Compound  Case  Theory  Remark  Net spin on the atom (in its Voronoi cell) [electrons]
monoclinic hafnium(IV) oxide  La_{Hf}-Al_{Hf} associate, charge -1, spin 1/2, about C1 symmetry, nucleus: La with 8 O at 2.23 to 3.26 Å, part of the defect, 2.47 Å from the atom with the most spin  r²SCAN on HSE06 geometries  this charge is never the stable one  0.015